Calculations on ordered FeGe0.5Si0.5 [P4/mmm, #123] with r2SCAN yield a shear modulus of 85.1 GPa, a Young's modulus of 228 GPa, a Poisson ratio of 0.34, a density of 8.08 g/cm³, a hydrostatic bulk modulus of 236 GPa and a universal anisotropy index of 1.2. Calculations on Ag3Cl2F3 [Cm, #8] with r2SCAN yield a nearest neighbours (Ag–F) of 2.06 Å and a nearest neighbours (Ag–Cl) of 2.40 Å. With r2SCAN, we obtain for Ca6PdZn2 [Immm, #71] a magnetisation of 0.004 T and a spin polarisation at Fermi level of -8 %. With r2SCAN, we obtain for ordered CaMg0.5Zn1.5 [P63/mmc, #194] an interband ε2 (0.5 eV) of 95, an interband ε2 (0.75 eV) of 60, an interband ε2 (1 eV) of 44, an interband ε2 (1.25 eV) of 26, an interband ε2 (1.5 eV) of 18 and an interband ε2 (2 eV) of 9.2. With r2SCAN+U, we obtain for CaMoO3 [C2/c, #15] a mean Bader basin volume (Ca) of 11.9 Å³, a mean Bader basin volume (Mo) of 10.5 Å³ and a mean Bader basin volume (O) of 12.8 Å³. Calculations on ZnGaAlS4 [I-4, #82] with GW (G0W0 from r2SCAN) yield a computed least direct gap of 4.61 eV, a quasiparticle weight at valence top of 0.78, a quasiparticle weight at conduction bottom of 0.81, a computed band gap with spin-orbit coupling of 4.60 eV and a computed least direct gap with spin-orbit coupling of 4.60 eV. Calculations on lanthanum lutetium oxide [Pnma, #62] with r2SCAN shifted to the HSE06 gap yield a refractive index at 589 nm (along a) of 2.01, a refractive index at 589 nm (along b) of 1.99 and a refractive index at 589 nm (along c) of 2.03. Calculations on RbNiPaSe3 [Cmcm, #63] with r2SCAN+rVV10 yield a formation energy of -1.37 eV per atom. Calculations on CaAg2Sn3 [Immm, #71] with r2SCAN yield a colour CIELAB (L*) of 86, a colour CIELAB (a*) of 1, a colour CIELAB (b*) of 6 and a colour CIELAB (C*) of 6. With r2SCAN+rVV10, we obtain for Cs3ErSc2Te6 [C2/m, #12] a hole mass (along a) of 0.34 m_e, a hole mass (along b) of 0.34 m_e and a hole mass (normal to the ab plane) of 3.0 m_e. Calculations on Ba4Ga5 [P63/mmc, #194] with r2SCAN yield a nearest neighbours (Ga–Ga) of 2.68 Å and a nearest neighbours (Ba–Ga) of 3.47 Å. With r2SCAN, we obtain for LuYO2(O2) [Cm] a distance to the next valence band of 0.03 eV. With r2SCAN, we obtain for Heusler TbAu2In a mean Bader basin volume (Tb) of 15.9 Å³, a mean Bader basin volume (Au) of 24.5 Å³ and a mean Bader basin volume (In) of 19.2 Å³. With r2SCAN, we obtain for Y5MgIn3 [P63/mcm, #193] a bulk modulus of 57 GPa. Calculations on Na2BeGeS4 [I-4] with r2SCAN yield an electron density of states mass of 2.8 m_e, an effective density of conduction states at 300 K of 1.2e+20 per cm³, a distance to the next conduction band of 1.31 eV, a hole mass of 0.82 m_e, a hole density of states mass of 0.81 m_e and an effective density of valence states at 300 K of 1.8e+19 per cm³. With r2SCAN, we obtain for Pt7CuBi2Sb2 [I4/mmm] an elastic constant (C11) of 171 GPa, an elastic constant (C12) of 103 GPa, an elastic constant (C13) of 98.4 GPa, an elastic constant (C33) of 206 GPa, an elastic constant (C44) of 31.9 GPa and an elastic constant (C66) of 65.8 GPa.